Computed values

We ran HSE06-D3(BJ)//r²SCAN+rVV10 on the reaction GeCl2(g) → GeCl2* (addition to dangling bonds; the Ge atom bridges the two sites) at the two atoms of one dimer (bare Si and bare Si) on otherwise H-terminated Si(001)-(2×1) (in-plane supercell area 2.36 nm²) (remark: not checked against measurements; one of the step's bonds has already formed) and found that its adsorption energy before reaction (negative if bound) is -2.48 eV.
We ran HSE06-D3(BJ)//r²SCAN+rVV10 with a ωB97M-V cluster correction on the etch step (*O)3Ti(OH) + HCl(g) → (*O)3TiCl + H2O(g) (HCl replacing OH; Ti in place of the reacting Si atom) on SiO<sub>2</sub>(101) surface in the α-cristobalite phase with a silanol number of 4.9 OH/nm² (single silanols) (A<sub>cell</sub> = 1.63 nm²) (remark: not checked against measurements) and found that its adsorption energy before reaction (negative if bound) is -0.34 eV, its reaction energy (from the separated reactants to the separated products) is -0.26 eV, its reaction energy (from the separated reactants to the adsorbed products, before desorption) is -0.84 eV and its desorption energy of the gaseous product is 0.59 eV.